Calculated properties

1. Mn replacing Cu at the (112)[1-10] STGB in θ-CuAl2, solute on the roomiest Cu site, 0.83 nm² of boundary per solute atom: DFT (r2SCAN) (remark: not checked against measurements) segregation energy from a substitutional site in bulk CuAl2 (negative if bound) -0.28 eV